DFT results

| Formula | Case | Theory | Remark | Shortest bond from adsorbate O to surface Mo [Å] |
|---|---|---|---|---|
| acetylacetone (enol) adsorbed on bare Mo(110) | coverage 0.89 per nm², intact | rev-vdW-DF2 | - | 2.05 |
| EtCOOH adsorbed on bare β-Mo2N(001) | associative (non-dissociative) adsorption at 0.69 nm⁻² | rev-vdW-DF2 | the surface is metastable, as it has a lower form | 2.03 |